First-principles data

PBE run on TiNbO4 (Pca21) finished: magnetic moment = 0.1 μB per atom
PBE+U run on Mg3Cr2O7 (Cmcm) finished: magnetic moment = 0.3 μB per atom
PBEsol run on lanthanum ferrite (LaFeO3) (Pm-3m), on the lattice of SrFeO3 finished: magnetic moment = 0.5 μB per atom; vs measured: unstrained LaFeO3 (orthorhombic perovskite, Pnma): saturation moment per atom 0.0088 μB (single crystal, in a saturating field, weak ferromagnetic moment of canted antiferromagnet, bulk)
PBEsol run on MoFeB2 (Pmc21) finished: magnetic moment = 0.4 μB per atom
AM05+U run on half-Heusler DyPtBi, +1% biaxial strain in the (001) plane, other dimensions held (remark: doubtful: the cells may be in different spin or electronic states, so their differences needn't come from the stated change) finished: magnetic moment = 1.7 μB per atom
SCAN run on manganese bromide (MnBr2) (C2/m) finished: magnetic moment = 0.0 μB per atom
LDA run on Fe2GaP (P21), +4.5% biaxial strain in the (001) plane finished: magnetic moment = 0.5 μB per atom
PBEsol run on Mn2Co3Ni3 (P-4m2) finished: magnetic moment = 1.2 μB per atom
PBEsol run on FeNi (Pm-3m) finished: magnetic moment = 1.7 μB per atom; vs measured: Fe0.5Ni0.5 (alloy, Fm-3m): saturation moment per atom 1.56 μB (single crystal, 300 K, disordered, volume magnetization)
LDA run on TiCo2Ni (P4/mmm) finished: magnetic moment = 0.3 μB per atom
PBE run on Mn2FeTe3 (R32) finished: magnetic moment = 1.6 μB per atom
PBEsol run on CrTiSiN (R3m) finished: magnetic moment = 0.2 μB per atom
r2SCAN run on RhCo3O6 (Pc) finished: magnetic moment = 0.6 μB per atom
PBE+U run on LaBiV2O7 (Imma) finished: magnetic moment = 0.1 μB per atom
LDA run on diiron silicide (Fe2Si) (P63/mmc) finished: magnetic moment = 0.7 μB per atom
PBEsol run on La2Mn2O3Se2 (I4/mmm), -3% uniaxial strain along [100], other dimensions held finished: magnetic moment = 0.0 μB per atom
PBEsol+U run on AuCrO2 (C2/m) finished: magnetic moment = 0.0 μB per atom
PBE run on BaGd (Pm-3m), +2% biaxial strain in the (001) plane, other dimensions held finished: magnetic moment = 3.8 μB per atom
vdW-DF2 run on MnBi2Te4, 2D sheet finished: magnetic moment = 0.7 μB per atom
PBEsol run on Mn4HgPb (P-6m2), -1.2% biaxial strain in the (10-10) plane finished: magnetic moment = 0.0 μB per atom
PBEsol run on manganese telluride (MnTe) (R-3m) finished: magnetic moment = 0.0 μB per atom
WC run on L21 VCo2Al finished: magnetic moment = 0.5 μB per atom; vs measured: saturation moment per atom 0.487 μB (Heusler)
PBEsol run on YCo5 (P6/mmm), -1.5% biaxial strain in the (0001) plane, other dimensions held finished: magnetic moment = 1.1 μB per atom; vs measured: unstrained YCo5 (CaCu5 type, P6/mmm): saturation moment per atom 1.37 μB (1.4 K)
rev-vdW-DF2 run on FeNiSSe (Pmm2), +2% biaxial strain in the (001) plane, other dimensions held finished: magnetic moment = 0.0 μB per atom